Relaxed structures from a DFT study of the reaction HCOOH* → CHOH* + O* on Ir(211) precovered with 9.1 CO per nm²

They can include metastable forms and reference structures, such as a clean host or a free molecule. Learned potentials proposed many of the starting structures, and made any amorphous part.

A slab (C10Ir72O10), relaxed in rev-vdW-DF2 with the first 36 atoms held:
92
Lattice="10.5678 0 0 -2.1136 10.3543 0 0 0 25" pbc="T T F"
Ir 9.511 0.863 6
Ir 7.397 2.589 6
Ir 5.284 4.314 6
Ir 3.17 6.04 6
Ir 1.057 7.766 6
Ir -1.057 9.492 6
Ir 3.523 0 6.788
Ir 1.409 1.726 6.788
Ir -0.705 3.451 6.788
Ir 7.75 5.177 6.788
Ir 5.636 6.903 6.788
Ir 3.523 8.629 6.788
Ir 5.988 0.863 7.575
Ir 3.875 2.589 7.575
Ir 1.761 4.314 7.575
Ir -0.352 6.04 7.575
Ir 8.102 7.766 7.575
Ir 5.988 9.492 7.575
Ir 0 0 8.363
Ir 8.454 1.726 8.363
Ir 6.341 3.451 8.363
Ir 4.227 5.177 8.363
Ir 2.114 6.903 8.363
Ir 0 8.629 8.363
Ir 2.466 0.863 9.151
Ir 0.352 2.589 9.151
Ir 8.806 4.314 9.151
Ir 6.693 6.04 9.151
Ir 4.579 7.766 9.151
Ir 2.466 9.492 9.151
Ir 7.045 0 9.938
Ir 4.932 1.726 9.938
Ir 2.818 3.451 9.938
Ir 0.705 5.177 9.938
Ir -1.409 6.903 9.938
Ir 7.045 8.629 9.938
Ir 9.504 0.847 10.699
Ir 7.383 2.578 10.699
Ir 5.274 4.309 10.709
Ir 3.161 6.028 10.715
Ir 1.047 7.754 10.715
Ir -1.06 9.481 10.709
Ir 1.409 1.707 11.474
Ir 9.858 3.444 11.459
Ir 7.732 5.174 11.474
Ir 5.629 6.889 11.517
Ir 3.512 8.616 11.506
Ir 1.397 10.344 11.517
Ir 5.982 0.856 12.297
Ir 3.869 2.58 12.302
Ir 1.773 4.317 12.294
Ir -0.352 6.052 12.294
Ir 8.095 7.758 12.301
Ir 5.983 9.483 12.297
Ir 10.549 0.009 13.074
Ir 8.467 1.74 13.074
Ir 6.354 3.435 13.074
Ir 4.226 5.163 13.051
Ir 2.106 6.894 13.063
Ir -0.013 8.624 13.051
Ir 0.314 2.577 13.751
Ir 8.803 4.275 13.751
Ir 2.387 0.839 13.984
Ir 6.685 5.957 13.984
Ir 4.552 7.723 13.957
Ir 2.43 9.456 13.957
Ir 7.125 0.097 14.601
Ir 4.935 1.74 14.6
Ir 2.832 3.493 14.592
Ir 0.629 5.085 14.623
Ir -1.371 6.924 14.592
Ir 7.059 8.635 14.6
C 1.774 0.582 15.716
C 6.557 5.305 15.716
C 4.252 7.247 15.724
C 2.024 9.067 15.724
C 7.737 0.847 16.189
C 3.08 3.879 16.399
C 0.341 4.732 16.43
C -1.042 7.245 16.399
C 5.013 1.744 16.464
C 7.048 8.712 16.464
O 1.385 0.445 16.794
O 6.5 4.897 16.794
O 4.103 6.963 16.832
O 1.775 8.864 16.832
O 8.183 1.394 17.105
O 3.256 4.151 17.509
O 0.124 4.466 17.532
O -0.811 7.472 17.509
O 5.056 1.725 17.619
O 7.02 8.751 17.618
